formula; space group; system; method; remark; result
HfFePt2; P4/mmm; -; r²SCAN; -; "hafnium electric field gradient (Vzz) -4.73 ×10²¹ V/m²; modulus of the hafnium nuclear quadrupole coupling e²Qq/h 385 MHz; highest zero-field quadrupole resonance frequency of the Hf nuclei 82.6 MHz"
Bi3AsTe6; R3m; hole carriers; HSE06+SOC; -; "maximum PF/τ at 300 K 12 ×10¹⁰ W/(m K² s); maximum PF/τ at 600 K 20 ×10¹⁰ W/(m K² s)"
SrCd2P2; P-3m1; -; HSE06+SOC; -; undoped Seebeck coefficient α at 900 K (scattering rate ∝ DOS) -781 μV K⁻¹
Li2Ti2Ir2GaSi; P-4m2; -; r²SCAN; -; "iridium electric field gradient (Vzz) 6.92 ×10²¹ V/m²; ηQ(Ir) 0.46; modulus of the iridium nuclear quadrupole coupling e²Qq/h 136 MHz; highest zero-field quadrupole resonance frequency of the Ir nuclei 70.6 MHz"
Cr2IrN; R3m; -; r²SCAN; -; "iridium electric field gradient (Vzz) -6.18 ×10²¹ V/m²; ηQ(Ir) 0.33; modulus of the iridium nuclear quadrupole coupling e²Qq/h 122 MHz; highest zero-field quadrupole resonance frequency of the Ir nuclei 62.1 MHz"
Cs4RuO5; C2; -; r²SCAN; -; effective mass of electrons 27.00 m₀
SrIrAs2; R-3m; -; r²SCAN; -; "iridium electric field gradient (Vzz) 9.71 ×10²¹ V/m²; ηQ(Ir) 0.00"
Pb5AuCl12; C2/m; -; r²SCAN+rVV10; -; "gold electric field gradient (Vzz) 4.49 ×10²¹ V/m²; ηQ(Au) 0.39; modulus of the gold nuclear quadrupole coupling e²Qq/h 59.4 MHz; highest zero-field quadrupole resonance frequency of the Au nuclei 30.4 MHz"
Y4N2S3; Pnnm; point defect S_N; r²SCAN with HSE06 band edges; further charges may be stable; "(+/0) CTL above the VBM 2.08 eV; (+/0) CTL below the CBM 0.05 eV"
MnTi(SO4)3; R3c; at 300 K; r²SCAN+U; -; "κL ∥ a (within one 100 nm grain) 1.4 W m⁻¹ K⁻¹; κL ∥ b (within one 100 nm grain) 1.4 W m⁻¹ K⁻¹; c-axis lattice thermal conductivity of a single 100 nm grain 2.4 W m⁻¹ K⁻¹"
MgCd2ZnO4; Imma; point defect Li_Cd, site 4a at 0 0 0, in the growth that favours it most; r²SCAN with HSE06 band edges; further charges may be stable; formation energy with the Fermi level at midgap 0.56 eV
CuMnGaSe3; Cm; -; r²SCAN; -; magnon velocity (minimum) 1.5 km/s
tetragonal LiBO2; -; point defect B_i; HSE06; further charges may be stable; "(2−/3−) CTL above the VBM 7.98 eV; (2−/3−) CTL below the CBM 1.24 eV"
CrSeS; P-6m2; -; r²SCAN+SOC; -; "magnetic anisotropy constant K -1.08 MJ/m³; E_MAE -0.38 meV per magnetic atom"
CaAuAl3; I4mm; 197Au Mössbauer resonance; r²SCAN; -; "quadrupole splitting ΔEQ of Au -1.59 mm/s; gold electric field gradient (Vzz) -15.0 ×10²¹ V/m²; ηQ(Au) 0.00"
Y3MnNi8; R3m; -; r²SCAN+SOC; -; "magnetic anisotropy constant K -0.0090 MJ/m³; E_MAE -0.0097 meV per magnetic atom"